Formula & Case & Functional & Remark & E$_{B}$(C 1s) (adsorbate-free surface E$_{vac}$ = 0, calibrated to one experimental line) [eV] \\
\hline
α-cristobalite SiO$_{2}$(101) with 4.9 Q³ silanols/nm² & C atom (in C3H9O3Si; bonded to 3 H and O; one of 3 alike) of the adsorbed product of the step O-H* + SiPh(OMe)3 → O-Si(OMe)3* + C6H6, surface concentration Γ = 0.61 nm⁻² & HSE06 ΔSCF on r²SCAN+rVV10 geometries & its lab check passed, but had no case like this; the product may have lower forms & 292.45 \\